Relaxed structures from a DFT study of these cases:
- an N dangling bond (backed by two Si) with added F near the interface of Si3N4 on the polar faces of GaN
- an N dangling bond (backed by two Si) near the interface of Si3N4 on the polar faces of GaN

They can include metastable forms and reference structures, such as a clean host or a free molecule. Learned potentials proposed many of the starting structures, and made any amorphous part.

A periodic cell (FGa75H20N146Si50, charge -1, net moment 1 μB), relaxed in HSE06:
292
Lattice="11.4786 0 0 -0.4415 11.4701 0 -0.2932 -0.2245 23.9293" pbc="T T T"
H 6.863 10.261 0.075
N 10.126 1.333 0.397
N 0.029 6.63 0.532
Ga 9.123 10.938 0.603
N 9.185 4.396 0.684
N 10.548 9.608 0.69
N 3.841 2.713 0.847
N 6.133 4.977 0.77
N 4.284 11.085 0.793
N 1.656 0.437 0.864
N 6.975 1.962 0.879
N 0.796 3.578 0.852
N 3.056 5.777 0.912
N 5.255 8.073 0.93
N 2.144 8.865 0.861
N 8.301 7.346 0.959
N 7.315 10.367 0.982
Ga 0.361 1.685 1.35
Ga 8.727 2.492 1.264
Ga 5.684 3.177 1.433
Ga 10.952 4.864 1.411
Ga 4.756 6.257 1.433
Ga 1.772 7.029 1.377
Ga 10.12 7.843 1.355
Ga 0.8 10.195 1.419
Ga 6.515 0.279 1.512
Ga 3.35 0.903 1.459
Ga 2.589 4.08 1.49
Ga 7.853 5.552 1.463
Ga 3.902 9.335 1.513
Ga 6.998 8.595 1.607
N 0.332 1.742 3.335
N 8.786 2.506 3.288
N 10.96 4.831 3.34
N 10.102 7.842 3.317
N 9.186 10.911 3.324
N 6.512 0.191 3.449
N 3.457 0.945 3.415
N 5.638 3.264 3.396
N 2.562 3.996 3.432
N 7.87 5.54 3.392
N 4.808 6.313 3.407
N 1.682 7.087 3.366
N 3.893 9.361 3.433
N 0.793 10.121 3.38
N 6.988 8.601 3.503
Ga 1.656 0.454 3.983
Ga 10.061 1.182 3.959
Ga 7.007 1.996 3.965
Ga 3.89 2.728 4.043
Ga 0.784 3.5 3.997
Ga 9.207 4.257 3.988
Ga 6.099 5.029 4.035
Ga 3.015 5.803 3.989
Ga -0.064 6.6 4.019
Ga 8.348 7.329 4.023
Ga 2.1 8.862 4.03
Ga 10.479 9.671 3.965
Ga 7.475 10.429 4.01
Ga 5.217 8.081 4.076
Ga 4.324 11.155 4.074
N 6.997 1.987 5.947
N 9.208 4.274 5.946
N 1.675 0.457 5.966
N 10.083 1.223 5.964
N 3.893 2.739 5.996
N 0.799 3.508 5.961
N 6.108 5.031 5.98
N 3.013 5.803 5.96
N -0.075 6.578 5.972
N 8.337 7.339 5.971
N 5.214 8.091 6.012
N 2.12 8.873 5.983
N 10.522 9.639 5.953
N 7.434 10.408 5.987
N 4.326 11.157 6.02
Ga 6.55 0.205 6.603
Ga 3.43 0.962 6.629
Ga 0.362 1.728 6.619
Ga 8.759 2.486 6.584
Ga 5.666 3.24 6.599
Ga 2.565 4.021 6.601
Ga 10.971 4.785 6.594
Ga 7.879 5.55 6.571
Ga 4.774 6.296 6.608
Ga 1.702 7.083 6.597
Ga 10.096 7.877 6.605
Ga 6.996 8.623 6.582
Ga 3.883 9.368 6.621
Ga 0.793 10.149 6.619
Ga 9.205 10.909 6.599
N 8.752 2.497 8.547
N 7.874 5.563 8.513
N 1.71 7.087 8.544
N 6.99 8.622 8.534
N 6.539 0.195 8.573
N 3.438 0.965 8.589
N 0.383 1.728 8.603
N 5.66 3.236 8.556
N 2.57 4.018 8.566
N 10.986 4.789 8.552
N 4.782 6.286 8.559
N 10.102 7.9 8.562
N 3.885 9.355 8.565
N 0.811 10.148 8.599
N 9.208 10.908 8.578
Ga 9.2 4.298 9.132
Ga -0.06 6.599 9.142
Ga 8.329 7.352 9.126
Ga 5.229 8.08 9.146
Ga 10.079 1.226 9.192
Ga 6.988 1.978 9.191
Ga 3.89 2.75 9.219
Ga 0.827 3.512 9.242
Ga 6.123 5.016 9.163
Ga 3.007 5.799 9.203
Ga 2.126 8.859 9.223
Ga 7.437 10.396 9.186
Ga 4.313 11.141 9.182
Ga 1.698 0.441 9.284
Ga 10.538 9.678 9.28
N 8.341 7.375 11.044
N 10.06 1.244 11.139
N 9.197 4.341 11.06
N 6.14 4.983 11.118
N -0.062 6.635 11.065
N 5.244 8.045 11.086
N 4.277 11.091 11.122
N 6.99 1.962 11.163
N 3.892 2.757 11.177
N 0.827 3.53 11.243
N 3.003 5.804 11.152
N 2.142 8.832 11.184
N 7.426 10.394 11.164
N 1.714 0.427 11.269
N 10.55 9.742 11.322
Ga 6.475 0.157 11.72
Ga 8.771 2.565 11.701
Ga 10.959 4.867 11.655
Ga 7.87 5.622 11.723
Ga 4.796 6.251 11.711
Ga 10.088 7.896 11.734
Ga 6.997 8.586 11.707
Ga 0.349 1.713 11.848
Ga 5.663 3.216 11.777
Ga 1.673 7.052 11.819
Ga 3.928 9.279 11.75
Ga 3.487 0.961 11.864
Ga 2.604 4.054 11.926
Ga 9.126 11.001 11.861
Ga 0.925 10.104 12.008
H 3.749 1.114 13.449
H 0.207 1.525 13.393
N 6.112 0.013 13.557
N 8.945 2.953 13.554
N 10.799 5.2 13.59
N 8.088 5.774 13.641
N 5.021 6.097 13.608
N 9.994 7.816 13.632
N 6.985 8.277 13.599
N 1.399 7.131 13.742
N 4.059 8.675 13.745
N 2.955 4.282 13.803
N 9.027 0.001 13.943
N 5.579 3.128 13.875
H -0.012 4.538 14.012
N 1.568 9.811 13.96
H 6.55 3.379 14.09
Si 9.16 4.573 14.083
H 4.264 9.608 14.129
Si 8.401 7.416 14.157
Si 5.498 7.606 14.198
Si -0.219 6.839 14.265
Si 4.558 4.644 14.361
H 0.469 2.659 14.463
Si 2.384 8.336 14.484
H 9.325 10.976 14.49
Si 5.609 1.336 14.589
Si 6.964 11.185 14.629
Si 8.846 1.718 14.716
N 0.567 3.403 15.156
N 7.266 1.378 15.29
Si 2.186 3.917 15.276
Si 0.902 10.593 15.256
N 1.532 0.799 15.506
N 9.219 4.325 15.749
N 10.68 10.643 15.677
N 3.372 2.742 15.845
N 4.664 0.463 15.905
N 10.119 1.839 15.898
N 5.699 7.656 15.908
N 8.471 7.863 15.863
N 6.594 10.182 15.935
N -0.383 6.798 16.011
N 4.71 4.829 16.089
Si 10.63 3.462 16.174
N 2.81 8.045 16.171
Si -0.089 0.801 16.277
Si 3.028 1.179 16.28
H 9.074 5.118 16.356
N 1.96 5.263 16.408
Si 7.041 8.597 16.448
Si 9.814 7.59 16.9
Si 4.381 7.933 16.902
N 1.289 10.02 16.891
Si 5.279 10.87 16.931
Si 4.54 3.337 16.979
H 6.415 2.033 17.059
Si 3.456 5.394 17.209
Si 0.5 5.764 17.157
Si -0.36 10.198 17.302
N 4.247 9.581 17.523
N 11.089 4.227 17.605
Si 2.515 9.169 17.601
N 5.684 2.338 17.704
H 6.856 5.991 17.732
N 2.595 1.358 17.923
N 10.297 8.921 17.947
N -0.125 0.316 17.993
N 9.421 6.431 18.083
N 4.078 6.703 18.098
N 6.837 0.114 18.2
N 3.513 4.001 18.201
N 7.079 8.78 18.162
H 2.048 0.62 18.338
N 0.603 6.774 18.581
H 8.73 2.173 18.708
Si 7.938 5.949 18.729
Si 2.695 2.727 18.943
Si 7.368 10.366 18.917
Si 10.088 3.898 19.044
N 9.681 2.221 19.054
Si 5.888 1.287 19.163
N 8.377 4.412 19.325
N 2.112 8.864 19.333
Si 10.385 0.706 19.402
Si 10.573 6.531 19.385
N 8.981 10.7 19.491
Si 10.089 9.307 19.649
Si 6.514 8.105 19.715
Si 4.284 6.282 19.824
Si 1.608 7.282 19.929
N 4.991 -0.086 19.975
N 1.336 3.054 19.966
N 3.847 2.269 20.106
N 10.961 4.991 20.066
N 5.419 4.915 20.177
N 7.483 6.79 20.168
N 6.387 2.515 20.324
N 2.574 5.882 20.251
N 9.85 7.782 20.335
N 4.904 7.927 20.268
Si 7.127 4.058 20.442
N 6.685 9.716 20.365
N 2.142 0.33 20.511
Si 1.156 4.677 20.615
N -0.04 9.903 20.589
Si 1.71 10.076 20.58
Si 3.781 0.718 20.815
Si 4.904 3.37 20.751
Si 4.779 9.723 20.811
N 10.996 0.989 21.088
Si 1.137 1.629 21.052
H -0.397 10.731 21.087
Si 8.656 7.204 21.445
N 0.687 7.376 21.523
H 0.132 8.227 21.473
N 3.132 9.886 21.672
F 8.323 1.694 21.882
Si 7.229 9.829 22.027
N 7.391 4.346 22.167
N 0.865 4.87 22.325
N 9.591 5.967 22.332
Si 9.778 1.338 22.449
N 4.538 3.622 22.413
N 7.962 8.372 22.405
N 5.511 10.088 22.427
N 4.085 0.926 22.486
N 1.711 2.318 22.534
N 10.264 3.106 22.546
N 8.476 10.953 22.545
H 5.477 6.109 22.576
Si -0.14 6.228 22.636
Si 9.023 4.361 22.837
Si 5.806 4.717 22.945
Si 4.041 10.815 22.976
Si 3.447 2.402 23.053
Si 0.441 3.396 23.055
H 10.417 9.239 23.622
H 5.017 7.897 23.843
H 1.907 8.65 23.771
H 7.933 7.328 23.874

A periodic cell (FGa75H20N146Si50, charge -1, net moment 1 μB), relaxed in HSE06:
292
Lattice="11.4786 0 0 -0.4415 11.4701 0 -0.2932 -0.2245 23.9293" pbc="T T T"
H 7.359 10.519 0.057
N 10.123 1.285 0.507
N 0.028 6.636 0.528
N 9.18 4.398 0.687
N 3.841 2.722 0.84
N 6.132 4.991 0.758
N 2.156 8.87 0.848
N 10.526 9.656 0.803
N 4.292 11.092 0.788
N 1.669 0.45 0.884
N 6.972 1.98 0.905
N 0.802 3.587 0.855
N 3.063 5.792 0.908
N 8.308 7.362 0.941
N 5.262 8.092 0.904
N 7.408 10.434 1.059
Ga 8.727 2.507 1.266
Ga 10.129 7.85 1.342
Ga 9.224 11.017 1.322
Ga 0.38 1.71 1.358
Ga 5.678 3.196 1.425
Ga 10.951 4.869 1.402
Ga 7.852 5.569 1.444
Ga 4.765 6.275 1.413
Ga 1.773 7.037 1.364
Ga 0.829 10.198 1.406
Ga 6.509 0.283 1.481
Ga 3.367 0.915 1.455
Ga 2.594 4.092 1.477
Ga 7.005 8.634 1.542
Ga 3.912 9.344 1.503
N 8.792 2.519 3.303
N 10.964 4.843 3.336
N 10.108 7.858 3.316
N 9.222 10.95 3.324
N 6.521 0.202 3.438
N 3.472 0.959 3.414
N 0.35 1.758 3.351
N 5.641 3.282 3.393
N 2.572 4.013 3.425
N 7.874 5.558 3.379
N 4.819 6.332 3.393
N 1.687 7.099 3.358
N 3.904 9.373 3.424
N 0.812 10.133 3.38
N 7.002 8.628 3.461
Ga 1.675 0.467 3.983
Ga 10.087 1.251 4.001
Ga 7.006 2.011 3.954
Ga 3.897 2.744 4.039
Ga 0.799 3.523 3.997
Ga 9.208 4.28 3.983
Ga 6.104 5.045 4.025
Ga 3.026 5.819 3.976
Ga -0.057 6.609 4.013
Ga 8.348 7.346 4.004
Ga 2.117 8.869 4.026
Ga 10.525 9.657 3.981
Ga 7.457 10.438 4.01
Ga 5.234 8.097 4.056
Ga 4.334 11.166 4.068
N 7.002 1.996 5.94
N 9.213 4.286 5.943
N 10.526 9.653 5.947
N 1.684 0.465 5.966
N 10.091 1.232 5.972
N 3.898 2.749 5.993
N 0.806 3.52 5.96
N 6.114 5.043 5.972
N 3.021 5.814 5.951
N -0.069 6.589 5.966
N 8.341 7.352 5.956
N 5.226 8.104 5.996
N 2.127 8.881 5.978
N 7.452 10.421 5.97
N 4.336 11.165 6.014
Ga 6.557 0.217 6.598
Ga 3.44 0.972 6.627
Ga 0.377 1.74 6.623
Ga 8.758 2.501 6.585
Ga 5.671 3.252 6.593
Ga 2.574 4.033 6.598
Ga 10.976 4.796 6.592
Ga 7.883 5.563 6.564
Ga 4.782 6.308 6.599
Ga 1.709 7.09 6.592
Ga 10.099 7.883 6.599
Ga 7.003 8.632 6.577
Ga 3.892 9.376 6.615
Ga 0.806 10.159 6.619
Ga 9.213 10.918 6.612
N 8.755 2.502 8.543
N 5.664 3.242 8.549
N 10.99 4.795 8.548
N 7.878 5.57 8.505
N 1.714 7.091 8.538
N 6.995 8.63 8.525
N 6.545 0.198 8.565
N 3.443 0.969 8.584
N 0.387 1.733 8.601
N 2.575 4.024 8.561
N 4.786 6.293 8.55
N 10.106 7.907 8.554
N 3.89 9.359 8.557
N 0.814 10.151 8.595
N 9.212 10.912 8.577
Ga 9.202 4.304 9.129
Ga -0.057 6.604 9.138
Ga 8.332 7.358 9.123
Ga 5.233 8.085 9.142
Ga 10.084 1.232 9.193
Ga 6.99 1.983 9.188
Ga 3.895 2.755 9.216
Ga 0.832 3.518 9.24
Ga 6.126 5.021 9.158
Ga 3.011 5.804 9.199
Ga 2.131 8.862 9.221
Ga 7.44 10.401 9.189
Ga 4.318 11.144 9.178
Ga 1.704 0.445 9.283
Ga 10.543 9.682 9.284
N 8.342 7.376 11.038
N 10.061 1.243 11.135
N 9.197 4.34 11.054
N 6.141 4.982 11.111
N 3.004 5.803 11.146
N -0.062 6.635 11.059
N 5.245 8.044 11.08
N 4.279 11.09 11.115
N 6.991 1.961 11.157
N 3.894 2.757 11.172
N 0.828 3.529 11.238
N 2.144 8.833 11.179
N 7.427 10.393 11.162
N 1.715 0.425 11.263
N 10.551 9.742 11.32
Ga 6.475 0.157 11.719
Ga 8.771 2.563 11.697
Ga 10.96 4.867 11.652
Ga 7.871 5.621 11.718
Ga 4.797 6.248 11.708
Ga 10.088 7.895 11.733
Ga 6.997 8.584 11.706
Ga 3.929 9.279 11.75
Ga 0.351 1.712 11.845
Ga 5.665 3.215 11.776
Ga 1.673 7.052 11.815
Ga 3.488 0.961 11.86
Ga 2.604 4.053 11.924
Ga 9.126 11.001 11.866
Ga 0.927 10.103 12.01
H 3.738 1.107 13.443
H 0.209 1.514 13.387
N 8.943 2.945 13.549
N 6.108 0.007 13.553
N 10.797 5.191 13.584
N 8.086 5.765 13.633
N 5.017 6.087 13.603
N 9.991 7.807 13.628
N 6.98 8.266 13.593
N 1.396 7.124 13.735
N 4.055 8.668 13.74
N 2.951 4.272 13.799
N 9.025 -0.009 13.939
N 5.576 3.12 13.871
H -0.016 4.528 14.008
N 1.563 9.805 13.956
H 6.546 3.371 14.091
Si 9.157 4.564 14.079
H 4.261 9.599 14.13
Si 8.398 7.407 14.153
Si 5.493 7.596 14.194
Si -0.222 6.828 14.262
Si 4.553 4.635 14.361
H 0.463 2.644 14.459
Si 2.379 8.328 14.481
H 9.322 10.968 14.489
Si 5.606 1.327 14.591
Si 6.96 11.174 14.627
Si 8.842 1.71 14.713
N 0.56 3.392 15.147
N 7.263 1.368 15.288
Si 2.18 3.904 15.272
Si 0.893 10.582 15.255
N 1.523 0.789 15.505
N 9.215 4.313 15.742
N 10.671 10.631 15.675
N 3.366 2.727 15.839
N 4.657 0.45 15.9
N 10.114 1.827 15.895
N 5.69 7.641 15.901
N 8.466 7.849 15.856
N 6.587 10.167 15.927
N -0.388 6.78 16.005
N 4.701 4.815 16.088
Si 10.626 3.449 16.169
N 2.803 8.031 16.165
Si -0.097 0.787 16.283
Si 3.02 1.166 16.279
H 9.068 5.102 16.356
N 1.951 5.248 16.401
Si 7.034 8.581 16.442
Si 9.808 7.573 16.894
Si 4.373 7.917 16.898
N 1.283 10.007 16.887
Si 5.272 10.855 16.928
Si 4.53 3.322 16.98
H 6.407 2.023 17.061
Si 3.445 5.378 17.207
Si 0.492 5.745 17.154
Si -0.367 10.183 17.301
N 4.239 9.566 17.517
N 11.082 4.207 17.603
Si 2.508 9.154 17.599
N 5.674 2.324 17.704
H 6.846 5.976 17.731
N 2.587 1.343 17.922
N 10.299 8.897 17.938
N -0.132 0.3 17.994
N 9.413 6.411 18.072
N 4.066 6.687 18.094
N 6.827 0.097 18.193
N 3.498 3.983 18.198
N 7.067 8.756 18.152
H 2.033 0.608 18.332
N 0.596 6.75 18.578
H 8.73 2.147 18.674
Si 7.93 5.935 18.726
Si 2.681 2.71 18.946
Si 7.356 10.342 18.906
Si 10.076 3.874 19.042
N 9.666 2.198 19.06
Si 5.881 1.268 19.162
N 8.367 4.395 19.317
N 2.102 8.846 19.328
Si 10.37 0.681 19.413
Si 10.563 6.508 19.377
N 8.972 10.671 19.457
Si 10.08 9.284 19.64
Si 6.499 8.082 19.708
Si 4.273 6.263 19.822
Si 1.599 7.263 19.926
N 4.979 -0.096 19.97
N 1.319 3.03 19.968
N 3.835 2.257 20.108
N 10.948 4.968 20.063
N 5.411 4.896 20.169
N 2.562 5.861 20.25
N 7.477 6.777 20.166
N 6.385 2.497 20.323
N 9.846 7.758 20.325
N 4.89 7.904 20.265
N 6.663 9.692 20.347
Si 7.119 4.046 20.436
N 2.126 0.314 20.513
Si 1.141 4.654 20.614
N -0.05 9.883 20.58
Si 1.7 10.06 20.576
Si 4.9 3.351 20.748
Si 3.767 0.703 20.813
Si 4.779 9.71 20.809
N 10.966 0.957 21.101
Si 1.106 1.603 21.059
H -0.412 10.711 21.078
Si 8.651 7.199 21.446
N 0.681 7.359 21.52
H 0.125 8.211 21.472
N 3.126 9.876 21.667
Si 7.239 9.838 22.002
F 8.227 1.766 22.097
N 7.382 4.351 22.159
N 0.844 4.846 22.323
N 9.584 5.946 22.329
N 4.533 3.614 22.409
N 7.981 8.384 22.398
N 5.512 10.076 22.421
N 8.382 11.052 22.403
N 4.079 0.917 22.484
Si 9.691 1.225 22.51
N 1.699 2.299 22.536
N 10.248 3.045 22.584
H 5.456 6.107 22.56
Si -0.151 6.213 22.627
Si 9.019 4.328 22.83
Si 5.799 4.719 22.929
Si 3.438 2.394 23.044
Si 4.054 10.807 22.965
Si 0.42 3.368 23.053
H 10.189 9.447 23.713
H 5.011 7.928 23.816
H 1.92 8.655 23.758
H 7.954 7.348 23.852

A periodic cell (FGa75H20N146Si50, charge -2), relaxed in HSE06:
292
Lattice="11.4786 0 0 -0.4415 11.4701 0 -0.2932 -0.2245 23.9293" pbc="T T T"
H 6.857 10.239 0.07
N 10.118 1.335 0.42
Ga 9.123 10.935 0.438
N 0.024 6.625 0.534
N 9.178 4.392 0.69
N 10.551 9.599 0.681
N 3.834 2.714 0.844
N 6.126 4.977 0.775
N 4.291 11.09 0.796
N 1.655 0.435 0.885
N 6.975 1.966 0.891
N 0.79 3.571 0.85
N 3.053 5.778 0.924
N 5.258 8.075 0.936
N 2.144 8.866 0.866
N 8.297 7.345 0.961
N 7.332 10.361 0.967
Ga 0.337 1.674 1.343
Ga 8.739 2.474 1.261
Ga 10.114 7.845 1.348
Ga 5.679 3.174 1.43
Ga 10.946 4.855 1.405
Ga 4.755 6.261 1.431
Ga 1.765 7.029 1.372
Ga 0.787 10.192 1.419
Ga 6.539 0.27 1.501
Ga 3.353 0.902 1.455
Ga 2.576 4.076 1.481
Ga 7.852 5.551 1.457
Ga 3.905 9.339 1.508
Ga 7.009 8.604 1.607
N 0.329 1.738 3.344
N 8.784 2.502 3.301
N 10.957 4.827 3.341
N 10.1 7.838 3.321
N 6.513 0.185 3.449
N 3.457 0.944 3.418
N 5.634 3.262 3.4
N 2.558 3.994 3.432
N 7.867 5.539 3.394
N 4.806 6.311 3.411
N 1.679 7.085 3.369
N 3.892 9.359 3.434
N 0.79 10.116 3.388
N 9.184 10.903 3.41
N 6.985 8.599 3.509
Ga 1.652 0.452 3.976
Ga 10.059 1.179 3.968
Ga 7.006 1.991 3.959
Ga 3.886 2.727 4.04
Ga 0.781 3.495 3.993
Ga 9.203 4.253 3.985
Ga 6.097 5.026 4.031
Ga 3.012 5.8 3.981
Ga -0.068 6.596 4.015
Ga 8.346 7.327 4.02
Ga 2.099 8.861 4.028
Ga 10.479 9.662 3.978
Ga 7.47 10.424 4.025
Ga 5.216 8.08 4.073
Ga 4.326 11.154 4.069
N 1.674 0.453 5.97
N 10.084 1.226 5.983
N 6.995 1.984 5.951
N 3.89 2.737 5.998
N 0.799 3.506 5.964
N 9.206 4.273 5.95
N 6.106 5.029 5.982
N 3.011 5.8 5.96
N -0.076 6.573 5.975
N 8.335 7.337 5.975
N 5.212 8.088 6.015
N 2.121 8.869 5.986
N 10.527 9.63 5.973
N 7.425 10.403 6.007
N 4.324 11.155 6.021
Ga 6.546 0.204 6.606
Ga 3.428 0.96 6.626
Ga 0.362 1.726 6.621
Ga 8.756 2.485 6.586
Ga 5.665 3.238 6.596
Ga 2.563 4.019 6.599
Ga 10.97 4.781 6.593
Ga 7.878 5.548 6.57
Ga 4.772 6.293 6.605
Ga 1.701 7.08 6.594
Ga 10.096 7.871 6.609
Ga 6.993 8.618 6.586
Ga 3.882 9.366 6.62
Ga 0.795 10.146 6.622
Ga 9.204 10.906 6.592
N 7.872 5.561 8.515
N 1.71 7.084 8.545
N 6.989 8.618 8.54
N 6.536 0.194 8.58
N 3.437 0.963 8.59
N 0.383 1.726 8.609
N 8.749 2.496 8.553
N 5.658 3.235 8.557
N 2.57 4.017 8.567
N 10.986 4.786 8.555
N 4.78 6.284 8.56
N 10.101 7.895 8.569
N 3.885 9.353 8.566
N 0.812 10.145 8.605
N 9.207 10.905 8.581
Ga 9.199 4.297 9.133
Ga -0.06 6.596 9.144
Ga 8.327 7.348 9.129
Ga 5.227 8.078 9.147
Ga 10.078 1.223 9.19
Ga 6.985 1.977 9.192
Ga 3.889 2.747 9.219
Ga 0.827 3.51 9.243
Ga 6.122 5.014 9.163
Ga 3.006 5.796 9.203
Ga 2.126 8.856 9.224
Ga 7.437 10.394 9.185
Ga 4.311 11.139 9.183
Ga 1.697 0.439 9.286
Ga 10.537 9.676 9.28
N 8.341 7.372 11.047
N 10.059 1.243 11.138
N 9.197 4.341 11.061
N 6.14 4.981 11.12
N -0.061 6.632 11.067
N 5.243 8.043 11.087
N 4.275 11.088 11.124
N 6.989 1.961 11.164
N 3.892 2.755 11.179
N 0.828 3.529 11.245
N 3.004 5.802 11.153
N 2.143 8.829 11.185
N 7.425 10.392 11.165
N 1.712 0.424 11.27
N 10.55 9.739 11.324
Ga 6.474 0.156 11.721
Ga 8.77 2.564 11.699
Ga 10.959 4.865 11.659
Ga 7.87 5.621 11.727
Ga 4.797 6.249 11.714
Ga 10.088 7.894 11.736
Ga 6.997 8.584 11.708
Ga 0.348 1.711 11.849
Ga 5.662 3.214 11.78
Ga 1.673 7.05 11.822
Ga 3.928 9.278 11.754
Ga 3.484 0.959 11.867
Ga 2.604 4.053 11.93
Ga 9.125 10.999 11.863
Ga 0.926 10.101 12.011
H 3.732 1.108 13.448
H 0.205 1.527 13.393
N 8.942 2.955 13.549
N 6.114 0.015 13.557
N 10.8 5.198 13.592
N 8.089 5.774 13.644
N 5.024 6.097 13.609
N 9.995 7.813 13.633
N 6.987 8.275 13.598
N 1.4 7.128 13.743
N 4.062 8.673 13.746
N 2.955 4.288 13.804
N 9.031 -0.003 13.939
N 5.58 3.128 13.877
H -0.013 4.536 14.017
N 1.574 9.806 13.956
H 6.551 3.381 14.09
Si 9.161 4.571 14.086
H 4.265 9.606 14.133
Si 8.403 7.416 14.163
Si 5.502 7.607 14.202
Si -0.218 6.837 14.27
Si 4.558 4.646 14.366
H 0.476 2.663 14.466
Si 2.387 8.332 14.488
H 9.331 10.975 14.487
Si 5.619 1.337 14.597
Si 6.968 11.183 14.629
Si 8.853 1.717 14.712
N 0.571 3.408 15.158
N 7.275 1.377 15.287
Si 2.188 3.925 15.282
Si 0.911 10.589 15.254
N 1.543 0.797 15.492
N 9.22 4.319 15.749
N 10.689 10.64 15.667
N 3.374 2.747 15.841
N 4.668 0.466 15.901
N 10.134 1.837 15.874
N 5.702 7.657 15.909
N 8.473 7.865 15.865
N 6.596 10.181 15.932
N -0.382 6.799 16.012
N 4.709 4.835 16.09
Si 10.632 3.458 16.179
N 2.815 8.042 16.17
Si -0.078 0.8 16.264
Si 3.033 1.183 16.275
H 9.069 5.109 16.361
N 1.962 5.269 16.412
Si 7.044 8.598 16.458
Si 9.816 7.593 16.907
Si 4.385 7.936 16.905
N 1.295 10.018 16.886
Si 5.284 10.873 16.936
Si 4.54 3.341 16.98
H 6.428 2.046 17.063
Si 3.458 5.4 17.218
Si 0.5 5.768 17.164
Si -0.355 10.202 17.3
N 4.247 9.585 17.515
N -0.383 4.233 17.601
Si 2.518 9.167 17.606
N 5.684 2.341 17.696
H 6.867 5.976 17.725
N 2.601 1.364 17.916
N 10.306 8.923 17.946
N -0.104 0.329 17.972
N 9.423 6.432 18.086
N 4.081 6.709 18.102
N 6.834 0.119 18.193
N 3.515 4.002 18.2
N 7.079 8.785 18.166
H 2.066 0.622 18.34
N 0.598 6.781 18.584
Si 7.939 5.947 18.735
Si 2.692 2.73 18.945
Si 7.375 10.376 18.913
N 9.691 2.23 18.983
Si 10.09 3.902 19.035
H 8.683 2.203 19.06
Si 5.885 1.293 19.161
N 8.379 4.414 19.342
N 2.116 8.862 19.331
Si 10.4 0.72 19.379
Si 10.565 6.543 19.399
N 8.993 10.716 19.447
Si 6.532 8.12 19.738
Si 10.088 9.317 19.655
Si 4.288 6.303 19.836
Si 1.604 7.283 19.933
N 5.001 -0.072 19.974
N 1.332 3.059 19.958
N 3.836 2.275 20.112
N 10.96 4.998 20.061
N 5.41 4.932 20.184
N 7.482 6.787 20.165
N 6.365 2.539 20.304
N 2.575 5.89 20.254
N 9.832 7.794 20.342
N 4.915 7.945 20.271
N 6.715 9.735 20.371
N 2.15 0.332 20.498
Si 7.12 4.072 20.454
Si 1.147 4.674 20.619
N -0.029 9.903 20.582
Si 1.719 10.08 20.579
Si 4.889 3.384 20.747
Si 3.784 0.719 20.819
Si 4.814 9.739 20.831
N 11.005 0.982 21.046
Si 1.127 1.622 21.041
H -0.396 10.732 21.078
Si 8.632 7.218 21.472
N 0.676 7.369 21.522
H 0.123 8.222 21.474
F 8.408 1.776 21.556
N 3.145 9.899 21.667
Si 7.326 9.894 22.034
N 7.376 4.341 22.178
N 0.846 4.853 22.327
N 9.58 5.96 22.332
Si 9.677 1.221 22.386
N 4.524 3.63 22.412
N 7.893 8.345 22.421
N 5.534 10.113 22.427
N 4.082 0.933 22.489
N 1.696 2.309 22.528
N 10.235 3.076 22.548
N 8.518 11.027 22.489
H 5.463 6.111 22.587
Si -0.156 6.215 22.634
Si 9.022 4.339 22.834
Si 5.795 4.72 22.949
Si 3.431 2.404 23.047
Si 0.402 3.369 23.047
Si 4.067 10.824 22.974
H 10.445 9.218 23.619
H 5.034 7.905 23.849
H 1.905 8.655 23.776
H 7.916 7.351 23.872
